Calculated properties

When an ultrathin sheet of molybdenum selenide (MoSe2) (two layers, turned 180°, Se over Mo) is calculated with HSE06@PBE, the CBM depth below vacuum is 3.61 eV. When an ultrathin sheet of tungsten selenide (WSe2) (two layers, parallel, Se over Se) is calculated with DFT-HSE06, the CBM depth below vacuum is 3.43 eV. When an ultrathin sheet of LuTlPI (two layers, parallel, Tl over Lu) is calculated with vdW-DF-cx (remark: doubtful), the CBM depth below vacuum is 4.08 eV. We ran HSE06@PBE on an ultrathin sheet of platinum oxide (PtO2) (two layers, turned 180°, O over a deeper O) and found that its CBM depth below vacuum is 5.13 eV. We ran PBEsol0 on an ultrathin sheet of tungsten sulfide (WS2) (two layers, turned 180°, S over W) and found that its CBM depth below vacuum is 3.49 eV. When an ultrathin sheet of GeBrI (two layers, turned 180°, I over I) is calculated with rev-vdW-DF2 (remark: doubtful), the CBM depth below vacuum is 4.69 eV. When an ultrathin sheet of BiSbSTe2 (two layers, turned 180°, Te over Te) is calculated with optB88-vdW (remark: doubtful), the CBM depth below vacuum is 4.43 eV. When a sheet of CdI2 (two layers, turned 180°, I over a deeper I) is calculated with DFT-HSE06, the CBM depth below vacuum is 3.84 eV. We ran PBE+D3(BJ) on an ultrathin sheet of gallium selenide (GaSe) (two layers, parallel, Se over Ga) and found that its CBM depth below vacuum is 3.97 eV. When an ultrathin sheet of Ga2TeSe (two layers, turned 180°, Te over Ga) is calculated with DFT-HSE06 (remark: doubtful), the CBM depth below vacuum is 4.21 eV. We ran DFT (LDA) on an ultrathin sheet of GeC (two layers, turned 180°, C over Ge) and found that its CBM depth below vacuum is 3.00 eV. We ran r2SCAN+D3(BJ) on an ultrathin sheet of indium gallium sulfide (InGaS2) (two layers, parallel, S over a hollow) (remark: doubtful) and found that its CBM depth below vacuum is 4.76 eV. We ran rev-vdW-DF2 on an ultrathin sheet of CrPCl (two layers, turned 180°, P over P) (remark: doubtful) and found that its CBM depth below vacuum is 6.35 eV. When a sheet of VTe2 (two layers, parallel, Te over Te) is calculated with rev-vdW-DF2, the CBM depth below vacuum is 5.19 eV. When an ultrathin sheet of Bi2SSe2 (two layers, parallel, Se over S) is calculated with HSE06+D3(BJ), the CBM depth below vacuum is 4.98 eV. We ran DFT-r2SCAN on an ultrathin sheet of lead bromide (PbBr2) (two layers, parallel, Br over a deeper Br) and found that its CBM depth below vacuum is 4.15 eV. We ran r2SCAN+rVV10 on an ultrathin sheet of bismuth telluride (Bi2Te3) (two layers, parallel, Te over a deeper Te) and found that its CBM depth below vacuum is 4.42 eV. We ran PBE+rVV10L on an ultrathin sheet of platinum selenide (PtSe2) (two layers, parallel, Se over a deeper Se) and found that its CBM depth below vacuum is 4.63 eV. We ran rSCAN on an ultrathin sheet of HfSSe (two layers, parallel, S over Se) (remark: doubtful) and found that its CBM depth below vacuum is 5.20 eV. We ran DFT (LDA) on a sheet of GaS (two layers, turned 180°, S over Ga) and found that its CBM depth below vacuum is 4.13 eV. When an ultrathin sheet of tin sulfide (SnS2) is calculated with HSEsol, the CBM depth below vacuum is 5.03 eV. When an ultrathin sheet of tungsten oxide (WO2) (two layers, turned 180°, O over a hollow) is calculated with DFT (LDA), the CBM depth below vacuum is 5.35 eV. We ran HSE06@PBE on an ultrathin sheet of WSSe (two layers, parallel, Se over S) (remark: doubtful) and found that its CBM depth below vacuum is 4.35 eV. We ran PBE+D3(BJ) on an ultrathin sheet of gallium telluride (GaTe) and found that its CBM depth below vacuum is 3.79 eV. When an ultrathin sheet of molybdenum sulfide (MoS2) is calculated with DFT-HSE06, the CBM depth below vacuum is 4.08 eV. We ran PBEsol+D3 on an ultrathin sheet of SnSSe (two layers, parallel, Se over S) (remark: doubtful) and found that its CBM depth below vacuum is 5.68 eV. When an ultrathin sheet of Bi2SeTe2 (two layers, parallel, Te over Se) is calculated with PBE+D3(BJ), the CBM depth below vacuum is 4.57 eV. We ran DFT (LDA) on a sheet of HfSe2 and found that its CBM depth below vacuum is 5.25 eV. When an ultrathin sheet of molybdenum telluride (MoTe2) (two layers, parallel, Te over a hollow) is calculated with DFT-r2SCAN (remark: doubtful), the CBM depth below vacuum is 3.85 eV. When an ultrathin sheet of WSeTe (two layers, turned 180°, Te over Se) is calculated with DFT-r2SCAN (remark: doubtful), the CBM depth below vacuum is 4.60 eV. When an ultrathin sheet of PtSSe (two layers, parallel, Se over S) is calculated with DFT (LDA) (remark: doubtful), the CBM depth below vacuum is 5.49 eV. We ran DFT (LDA) on an ultrathin sheet of BSb (two layers, parallel, Sb over B) (remark: doubtful) and found that its CBM depth below vacuum is 4.59 eV.